First-principles data

Ge₂MnTe₄ (R3̄m), +0.5% biaxial strain in the (0001) plane / r2SCAN+rVV10 (remark: doubtful) / E_strain 0.338 meV per atom
C₁₂H₄I₄O₂S₄ (P1̄), -1% biaxial strain in the (100) plane / r2SCAN+rVV10 / E_strain 0.366 meV per atom / mean in-plane stress σ∥ (positive = tensile) -0.326 GPa
In6WO12 (R-3), +3.6% uniaxial strain along [0001] / PET-OMAD-S (machine-learned potential) / E_strain 8.649 meV per atom / uniaxial stress (tension positive) 5.987 GPa
CaPb₃ (Pm3̄m), -3% biaxial strain in the (001) plane, other dimensions held / LDA / E_strain 18.02 meV per atom / mean in-plane stress σ∥ (positive = tensile) -3.774 GPa
ordered Sn₀.₄₃₇₅Ge₀.₄₃₇₅Si₀.₁₂₅ (P3m1), -2% biaxial strain in the (10-10) plane / r²SCAN / E_strain 9.544 meV per atom / mean in-plane stress σ∥ (positive = tensile) -2.766 GPa
C₁₂H₁₆CdN₂S₈ (C2/m), +1.6% biaxial strain in the (010) plane / r2SCAN+D3(BJ) / E_strain 0.550 meV per atom / mean in-plane stress σ∥ (positive = tensile) 0.415 GPa
Al₇P₆Sb (Cm), +1.5% uniaxial strain along [010], other dimensions held / GFN1-xTB (tight binding) / E_strain 1.913 meV per atom / uniaxial stress (tension positive) 1.834 GPa
Ca₃Ga₃Ge₂Pd (P6̄2m), +2% biaxial strain in the (0001) plane / PET-OMAD-S (machine-learned potential) / E_strain 5.351 meV per atom / mean in-plane stress σ∥ (positive = tensile) 1.996 GPa
BaHg₄Sr₂ (Immm), -3% biaxial strain in the (001) plane / PET-OMat-S (machine-learned potential) / E_strain 7.646 meV per atom / mean in-plane stress σ∥ (positive = tensile) -1.238 GPa
SnNb2O6 (C2/c), -2.4% uniaxial strain along [100] / PET-MAD-S 1.6 (machine-learned potential) / E_strain 2.956 meV per atom / uniaxial stress (tension positive) -3.022 GPa
GaNi₉Sc₂ (P4/mmm), +1.2% biaxial strain in the (001) plane / LDA (remark: doubtful) / E_strain 1.972 meV per atom / mean in-plane stress σ∥ (positive = tensile) 2.114 GPa
InN, +1.12% shear strain between [1-100] and [11-20] / GFN1-xTB (tight binding) / E_strain 0.210 meV per atom / shear component of the stress tensor 0.342 GPa
Cu₂NiSn (P4/mmm), -1.5% uniaxial strain along [110] / CHGNet 0.3.0 (machine-learned potential) / E_strain 1.168 meV per atom / uniaxial stress (tension positive) -1.953 GPa
AuNb (P4/mmm), -1% biaxial strain in the (001) plane / HSE06 (remark: doubtful) / E_strain 3.398 meV per atom
HfSn4S8Se2 (C2/m), +3% biaxial strain in the (001) plane, other dimensions held / rev-vdW-DF2 / E_strain 14.36 meV per atom / mean in-plane stress σ∥ (positive = tensile) 3.136 GPa
InGa2 (I4/mmm), +2% uniaxial strain along [100] / HSEsol (remark: doubtful: differences from other cells or methods may come from unequal k-meshes, smearings or other settings) / E_strain -0.525 meV per atom / uniaxial stress (tension positive) -1.145 GPa
As₂S₃ (P1̄), +0.5% uniaxial strain along [010] / PET-MAD-S 1.6+D3(BJ) (machine-learned potential) / E_strain 0.073 meV per atom / uniaxial stress (tension positive) 0.122 GPa
Bi₂GeO₅ (Cmc2₁), -3% biaxial strain in the (001) plane / GGA-PBEsol / E_strain 16.48 meV per atom / mean in-plane stress σ∥ (positive = tensile) -6.124 GPa
Ge₂InMgPd₈Pt₂ (I4/mmm), +2.4% biaxial strain in the (001) plane / SevenNet-l3i5 (machine-learned potential) / E_strain 6.234 meV per atom / mean in-plane stress σ∥ (positive = tensile) 2.397 GPa
Hf₂Se₆Ti (C2/m), -0.5% uniaxial strain along [010] / r2SCAN+D3(BJ) / E_strain 0.267 meV per atom / uniaxial stress (tension positive) -0.598 GPa
Ba2CuAg3O4 (C2/m), +2.4% biaxial strain in the (001) plane / CHGNet 0.3.0 (machine-learned potential) / E_strain 3.762 meV per atom / mean in-plane stress σ∥ (positive = tensile) 1.440 GPa
RuAl2 (I4/mmm), +0.5% uniaxial strain along [001] / HSE06 / E_strain 0.219 meV per atom / uniaxial stress (tension positive) 1.158 GPa
GaInPSb (R3m), -3% uniaxial strain along [11-20] / SevenNet-l3i5+D3(BJ) (machine-learned potential) / E_strain 3.878 meV per atom / uniaxial stress (tension positive) -1.508 GPa
FeSi-type GeRu, +1.5% uniaxial strain along [001] / LDA / E_strain 1.419 meV per atom / uniaxial stress (tension positive) 2.160 GPa
CrCo2Ge (Fm-3m), -4.5% biaxial strain in the (110) plane, other dimensions held / GGA-PBEsol (remark: doubtful) / E_strain 91.03 meV per atom
TiMoTaC3 (P3m1), -3% uniaxial strain along [0001] / MACE-MPA-0 (machine-learned potential) / E_strain 12.94 meV per atom / uniaxial stress (tension positive) -12.94 GPa
In3S4 (Fd-3m), +0.5% uniaxial strain along [001] / PET-MAD-S 1.6 (machine-learned potential) / E_strain 0.060 meV per atom / uniaxial stress (tension positive) 0.167 GPa
ordered Ge₀.₇₅Si₀.₂₅ (P2₁/m), -1% biaxial strain in the (001) plane / GFN1-xTB (tight binding) / E_strain 2.063 meV per atom / mean in-plane stress σ∥ (positive = tensile) -1.404 GPa
C₈H₁₀N₂O₆ (P1), -1.2% uniaxial strain along [100] / PET-MAD-S 1.6+D3(BJ) (machine-learned potential) / E_strain 0.092 meV per atom / uniaxial stress (tension positive) -0.212 GPa
AsMnMo (P4̄3m), +1.5% uniaxial strain along [110] / PET-OMat-S (machine-learned potential) / E_strain 1.662 meV per atom / uniaxial stress (tension positive) 2.288 GPa
ordered HgSe₀.₁₂₅Te₀.₈₇₅ (Pmm2), -2.4% biaxial strain in the (001) plane / Stillinger-Weber (force field) / E_strain 6.057 meV per atom / mean in-plane stress σ∥ (positive = tensile) -1.231 GPa
K₄O₅W (I4), +1% biaxial strain in the (110) plane / PET-OMat-S (machine-learned potential) / E_strain 0.074 meV per atom / mean in-plane stress σ∥ (positive = tensile) 0.110 GPa